Computed values

| Crystal | Symmetry | Case | Method | Remark | Result |
|---|---|---|---|---|---|
| Al2O3 on (110)-oriented In0.5Ga0.5As | - | As atom (bonded to 1 Si at 2.42 Å, 1 Ga at 2.48 Å and 1 In at 2.67 Å; bonded to the added Si; 0.5 Å into the In0.5Ga0.5As from the interface) at a Ga dangling bond (backed by three As) with Si in place of the Ga (charge +1; spin moment 1 μB; 1.0 Å into the In0.5Ga0.5As from the interface) in a stack | PBEsol ΔSCF on HSE06 geometries | atoms' shifts narrowly missed their lab check; one small model of the interface; the alloy is an ordered stand-in; the mean of any spin-split line | core-level As 3d binding-energy shift (relative to the same atom without the defect) 0.50 eV |
| zinc-blende GaAs | F-43m | interstitial Au, charge +1, atom: As with 4 Ga at 2.45 to 2.67 Å and 1 Au at 2.55 Å, 2.5 Å from the defect | PBEsol ΔSCF on r2SCAN geometries | such values missed their lab check; one k-point can split like atoms by about 0.3 eV | core-level As 3d binding-energy shift (relative to the perfect crystal) 0.25 eV |